Calculated properties

PBEsol predicts that Au2CuSn3 (space group Cmcm) has a density of states within about 0.4 eV of the Fermi level of 0.368 states/eV per atom. TASK predicts that wolframite-type ScTaO₄ has an onset of strong absorption (10 per μm) of 5.534 eV, a reflectance at 589 nm of 12.50 %, a refractive index at 589 nm of 2.094, an extinction coefficient at 589 nm of 0.000, a refractive index at 193 nm of 2.867 and an extinction coefficient at 193 nm of 1.105. vdW-DF2 gives a neutral Ga-on-Zn antisite defect (GaZn) in Sc₄RhZnGa₂ intermetallic (space group R-3m) (32-atom cell, from the pure elements) (remark: doubtful: it includes the strain energy of another functional's geometry) a formation energy of 0.0 eV. r2SCAN+D3(BJ)-ATM+SOC predicts that SrMg₂Pd intermetallic (space group Cmcm) has a density of states within about 0.4 eV of the Fermi level of 0.528 states/eV per atom. PBEsol predicts that a Pd substitutional on Li (PdLi) in ferroelectric LiNbO₃ (1 in 14) has a substitution energy of 5.3 eV. HSE06 gives neutral H in an interstitial position (Hᵢ) in Ga₅AlSn intermetallic (space group P4/mmm) (28-atom cell, from the pure elements) (remark: doubtful: it includes the strain energy of another functional's geometry) a formation energy of 1.5 eV. HSE06 predicts that a (010)-oriented surface of Rb₃LaCl₆ (rubidium lanthanum chloride) (space group C2/m) (12.0 Å film) has a surface energy of 0.1 J/m². PBEsol gives a (101)-oriented surface of Ni₅Cu intermetallic (space group P4/mmm) (4.8 Å film) a theoretical band gap of 0.0 eV. TM gives a Nb substitutional on W (NbW) (site 1 of 5) in W₅GeSi₉ (space group I4mm) (10% Nb) a density of states within about 0.4 eV of the Fermi level of 0.179 states/eV per atom. r2SCAN+D3(BJ)-ATM gives a neutral Na vacancy in Na2IrF6 (space group P-31m) (27-atom cell) a net spin moment of the cell of 4 μB and a largest spin moment on one atom of 0.744 μB. r2SCAN gives In₄GaBAs₆ (space group P1) a theoretical gap between filled and empty levels of 0.000 eV. r2SCAN gives Sr₆Hg₄Sn₃Ge (strontium mercury tin germanide) (space group C2) (remark: doubtful: it includes the strain energy of another functional's geometry) an energy of mixing from Sr3Hg2Sn2 and Sr3Hg2Ge2 in the Immm structure of 3.033 meV/atom. PBEsol gives a (101)-oriented surface of γ-ZrH (space group P4₂/mmc) (8.1 Å film) a density of states within about 0.2 eV of the Fermi level of 0.858 states/eV per atom. SOGGA predicts that Ta₂TiNb₃Pt₂ intermetallic (space group C2) has a volume of 17 Å³ per atom. HSE06 predicts that In2AlPSb2 (space group P3m1) has a theoretical gap between filled and empty levels of 0.084 eV. HSE06 gives a P substitutional on Te (PTe) (next to 1 Cd and 3 Zn) in Cd₃HgZn₂Te₆ (cadmium mercury zinc telluride) (space group Pm) (1 in 12) (remark: doubtful: it includes the strain energy of another functional's geometry) a substitution energy of 1.9 eV.